Crystal; System; Method; Remark; Result
[Pd(C3H4N2)2(H2O)2]²⁺ dissolved in water; "square planar, singlet, ligand bound by 2 ring N, protonated at ring N ×2; ligand, in any protonation state: imidazole"; B3LYP-D4/C-PCM with 12 explicit outer waters; a structure keeps a stray imaginary mode; "average Pd–N(ring) bond length 1.994 Å; ⟨r(Pd–OH2)⟩ 2.065 Å; number of hydrogen bonds donated to outer-sphere water molecules 6; number of H-bonds accepted by the solute from the outer waters 1"
otherwise clean GaN(10-10) with one Sc atom in the nearest like top site that isn't bonded to the site; reaction CH3* + H* → CH4(g) (recombinative desorption) at two bonded surface atoms (Ga-CH3 and N-H), 1.32 nm² simulation cell; r²SCAN+rVV10; not checked against measurements; "ΔE_rxn (separated products) 1.68 eV; ΔE(ads. products), pre-desorption reaction energy 1.18 eV; E_des of the gaseous product 0.51 eV"
OH-terminated amorphous Ta2O5 (4.7 OH nm⁻²); "Zr atom (in C7H12NOZr; bonded to O, N and 5 C, and to O of the surface) of the adsorbed product of the step O-Zr(C5H5)(NMe2)2* + H2O → O-Zr(C5H5)(NMe2)(OH)* + HNMe2 (earlier: ZrCp(NMe2)3 binds at O-H and loses NMe2 as HNMe2), surface concentration Γ = 0.79 nm⁻²"; r²SCAN ΔSCF on r²SCAN+rVV10 geometries; "its lab check passed, but had no case like this; one small patch, and a learned potential made the glass; the surface is metastable, as it has a lower form; its calibration, in a metal, may not carry over; the product may have lower forms; less sure for a transition metal in a compound"; BE(Zr 3d5/2) relative to E_vac of the surface prior to adsorption (single-line experimental calibration) 185.86 eV
non-crystalline In–Ga–Zn oxide with [In]:[Ga]:[Zn] = 3:2:1; "O atom (of a hydroxyl; neighbours Zn at 2.03 Å (which has 3 O), In at 2.23 Å (6 O); H at 0.985 Å; 0.98 Å from the defect) at interstitial H (charge +1; as a hydroxyl; nearest metals Zn at 2.4 Å, In at 2.6 Å, Zn at 2.8 Å, Ga at 3.2 Å and Ga at 3.4 Å)"; r²SCAN ΔSCF; "a learned potential made the glass; without the cell's charged background, about 0.2 eV higher per unit of positive charge"; EB(O 1s) − ⟨EB(O 1s, defect-free film)⟩ 0.89 eV
gas-phase dissociative electron attachment e⁻ + TeMe(NEt2) → Te(NEt2) + CH3⁻; -; CCSD(T)//ωB97X-D3(BJ); not checked against measurements; thermochemical onset at 0 K 1.99 eV
bare amorphous InGaZnO4; band of the umbrella of CH3 bonded to Al (one mode per cell) at the reacting site after the step AlMe2* → AlMe* + Me* (earlier: AlMe3 monomer dissociates at its bond to Me), 1.2 nm² cell; DFT (PBEsol); "such values missed their lab check in r2SCAN+rVV10; one small patch, and a learned potential made the glass; the product may have lower forms"; harmonic frequency ω 1150 cm⁻¹
regular Al–O bond, near-interface, Al2O3 on Si(001); 1.8 Å into the amorphous Al2O3 from interface 1, the upper (001) face of Si against Al2O3, total charge 0, reaction: Al-O + H2O → Al-OH + H-O; r²SCAN+rVV10; "one path at one site in one model; an end point may not be fully relaxed; more than one step, with one saddle converged; the path dips below its start; not checked against measurements"; forward barrier height 0.52 eV
polar HfO2 (Pca2_1, No. 29) with 12.5% Y occupancy of the cation positions, the dopants grouped on adjoining sites and 3.12% of the O positions left empty to compensate; zero stress, Hf28Y4O62 supercell, homogeneous switching via Pbcm with O atoms crossing the cation planes; r²SCAN+rVV10; "this method missed its lab check; real films switch at far lower fields"; "intrinsic coercive field from the maximum slope of the switching path, forward 21.9 MV/cm; backward-switching intrinsic Ec, from the steepest gradient of the energy–polarization path 33.9 MV/cm"
amorphous In-Ga-Zn oxide (In:Ga:Zn = 10:1:1); "In atom (bonded to 5 O; 2.93 Å from the defect) at interstitial H (charge -1; as a hydroxyl; nearest metals Ga at 2.5 Å, In at 2.7 Å, In at 2.9 Å, In at 2.9 Å and In at 2.9 Å)"; r2SCAN meta-GGA; "such values missed their lab check, which had only other elements; a learned potential made the glass; metals trap two of the electrons, and in HSE06 such forms are almost never as stable as charge +1"; "¹¹⁵In NQCC (C_Q) 324 MHz; η (EFG) 0.69"
amorphous Ga-Zn oxide (Ga:Zn = 1:5); "O atom (bonded to 4 Zn; 2.97 Å from the defect) at an O vacancy (charge +2; the missing O was bonded to 5 Zn; nearest metals Zn at 2.3 Å, Zn at 2.3 Å, Zn at 2.4 Å, Zn at 2.6 Å and Zn at 2.7 Å)"; r2SCAN meta-GGA; "such values missed their lab check; a learned potential made the glass; includes a lasting rearrangement of the glass"; "¹⁷O quadrupolar coupling constant C_Q 2.81 MHz; η (EFG) 0.81"
Ti replacing Si at the CoSi2(111)/graphene-bilayer coincidence interface (Si-terminated CoSi2); interfacial area of 1.10 nm² per solute, 3:7 surface-cell matching, rotated 10.9°, strains of 0.1% and 0.1% applied to the graphene; RPBE+D4; "not checked against measurements; an idealized interface, with no sites tried inside the graphene"; impurity segregation energy at the most favourable site with respect to a substitutional lattice site in bulk CoSi2 (negative = exothermic) -0.22 eV
La-doped polar orthorhombic HfO2 (Pca2₁) with La on 12.5% of cation sites, compensating vacancies on 3.12% of O sites, and the dopants filling adjacent cation planes normal to b in turn; stress-free Hf28La4O62 cell, monodomain, 1 = long axis, 3 = polarization direction with fluorite as the nonpolar reference; HSE06 hybrid DFT; not checked against measurements; "C44 84 GPa; C55 64 GPa; C66 93 GPa"